Calculated properties

formula  space group  system  theory  remark  energy of substitution [eV]
MgAg$_2$In  #225  Cd replacing Ag, substituted fraction x = 1/16  r²SCAN  -  0.55
SnGe4Si  P1  Pb substituting for Sn (next to 2 Ge and 2 Si), 1 in 4  HSE  -  0.64
TiRhCuAl  #216  Ga replacing Al, substituted fraction x = 1/8  HSE  doubtful: it includes the strain energy of another functional's geometry  0.37
Y$_2$TeSe  #160  Br replacing Se, substituted fraction x = 1/7  GGA-PBEsol  -  1.76
4H-NbSe$_2$  #187  Cd replacing Nb (site 3 of 3), substituted fraction x = 1/12  rVV10  -  2.99
Y$_5$Al$_3$C$_4$  #127  Si replacing C (next to 1 Al), substituted fraction x = 1/16  BLYP  doubtful: it includes the strain energy of another functional's geometry  2.03
L12 VPd$_3$  -  Ni replacing Pd, substituted fraction x = 1/24  r²SCAN  doubtful: the cells may differ in a second way, such as a distortion that only some of them made, so their differences needn't come from the stated change  0.12
A15 Nb$_3$Si  #223  Cr replacing Si, substituted fraction x = 1/8  PET-OMat-S (machine-learned potential)  -  1.61
α-Cu3V2O8  P-1  B substituting for Cu (5-fold site), 1 in 6  r2SCAN+D3(BJ)-ATM  -  -2.96
rock-salt InSe  Fm-3m  Ru substituting for In, 1 in 16  r²SCAN  doubtful  0.87
Co2NiAg  P4/mmm  Pd substituting for Ni, 1 in 8  GGA-PBEsol  -  -0.05
infinite-layer CaCuO$_2$  -  Bi replacing Ca, substituted fraction x = 1/8  r²SCAN  -  4.50
chalcopyrite CdGeAs$_2$  -  Te replacing Cd, substituted fraction x = 1/8  PET-MAD-S 1.6 (machine-learned potential)  -  2.25
HfS$_3$  #11  Zn replacing Hf, substituted fraction x = 1/12  MACE-MPA-0+D3(BJ) (machine-learned potential)  -  5.13
MnFe$_2$ZnN  #123  Co replacing Fe, substituted fraction x = 1/12  SevenNet-l3i5 (machine-learned potential)  -  -0.19
Nb5Se4  I4/m  Zn substituting for Nb (7-fold site), 1 in 15  r2SCAN+rVV10  doubtful: it includes the strain energy of another functional's geometry  1.29
TiCu2Al  Fm-3m  Re substituting for Cu, 1 in 16  HSE  doubtful: it includes the strain energy of another functional's geometry  -0.25
orthorhombic LaTiO$_3$  #62  Se replacing O (4-fold site), substituted fraction x = 1/24  r²SCAN  -  5.50
MoIr3  P63/mmc  Y substituting for Mo, 1 in 6  PET-OMAD-S (machine-learned potential)  -  -0.42
Mg2YAu2  I4/mmm  Ga substituting for Au, 1 in 10  GGA-PBEsol  -  0.52
HfTiN$_2$  #166  O replacing N, substituted fraction x = 1/14  SevenNet-0 (machine-learned potential)  -  -1.28
A15 Mo$_3$Pt  #223  Co replacing Pt, substituted fraction x = 1/8  r²SCAN  -  0.80
TiCoNi$_6$  #123  Cu replacing Ni (site 2 of 2), substituted fraction x = 1/24  GGA-PBEsol  -  0.34
ZrMoAl$_6$  #123  Y replacing Zr, substituted fraction x = 1/4  r²SCAN  -  1.13
TaV2Ge6  C222  Zr substituting for V, 1 in 8  GGA-PBEsol  -  -0.96
Co$_3$Si$_2$  #164  Sb replacing Si, substituted fraction x = 1/12  optB86b-vdW  doubtful: it includes the strain energy of another functional's geometry  2.27
SrCuSF  #129  Se replacing F, substituted fraction x = 1/8  r2SCAN+D3(BJ)-ATM  -  7.39
TaMo$_3$S$_4$Te$_4$  #6  Sb replacing Te (site 3 of 4), substituted fraction x = 1/8  rev-vdW-DF2  doubtful: it includes the strain energy of another functional's geometry  0.95
Ta$_4$SiSe$_8$  #216  Bi replacing Si, substituted fraction x = 1/4  r2SCAN+SOC  doubtful: it includes the strain energy of another functional's geometry  -0.39
Mg$_3$Pd$_4$In$_2$  #164  Sn replacing In, substituted fraction x = 1/8  PET-OMat-S (machine-learned potential)  -  -0.04
AgNO3  R-3c  Hg substituting for Ag, 1 in 6  GGA-PBEsol  -  0.69
La$_2$Ir$_4$CuP$_3$  #115  Ca replacing La, substituted fraction x = 1/6  rev-vdW-DF2  doubtful: it includes the strain energy of another functional's geometry  0.80